Task: estimate the transition-state theory on r2SCAN+rVV10 result for a single Rh adatom on bare TiN(100) (remark: this method missed its lab check on barriers; the program warned about an electronic state).
Answer: adatom hop rate per path along the easy diffusion direction at 25 °C 30000 s⁻¹, adatom hop rate per path along the easy diffusion direction at 100 °C 890000 s⁻¹, adatom hop rate per path along the easy diffusion direction at 250 °C 4.2e+07 s⁻¹ and adatom hop rate per path along the easy diffusion direction at 400 °C 3.6e+08 s⁻¹

Task: estimate the transition-state theory on RPBE with PBEsol's prefactor result for a single Ni atom adsorbed on Ti(0001) (remark: the same calculation in r2SCAN+rVV10 missed its lab check on barriers; only a scale, as the barrier is under 3 kT).
Answer: adatom hop rate per path along the easy diffusion direction at 400 °C 2.1e+11 s⁻¹